Simulation summary

r2SCAN+rVV10 gives GeSb₂O₅ in Cmc2₁ a density of 5.90 g/cm³ and a cohesive energy of 4.55 eV/atom.
r²SCAN predicts that bismuth oxytelluride in P-3m1 has a density of 9.08 g/cm³, an energy above competing phases of 110 meV/atom and a cohesive energy of 3.35 eV/atom.